1. K2Mg2O3 (P21/c): G0W0 with the Bethe-Salpeter equation (from r2SCAN) computed G0W0+BSE optical gap 5.15 eV, lowest G₀W₀-BSE excitation energy at Q = 0 5.15 eV, computed binding energy of the exciton associated with the optical gap 0.66 eV
2. spinel zinc gallate (Fd-3m): G0W0 with the Bethe-Salpeter equation (from r2SCAN) (remark: estimated for the indirect exciton, with the direct one at 5.00 eV) computed G0W0+BSE optical gap 4.75 eV
3. aluminium tantalate (C2/m): G0W0 with the Bethe-Salpeter equation (from r2SCAN) (remark: estimated for the indirect exciton, with the direct one at 5.71 eV) computed G0W0+BSE optical gap 5.40 eV
4. Ca7Hf12SnO32 (Cm): G0W0 with the Bethe-Salpeter equation (from r2SCAN) computed G0W0+BSE optical gap 4.26 eV, computed binding energy of the exciton associated with the optical gap 0.68 eV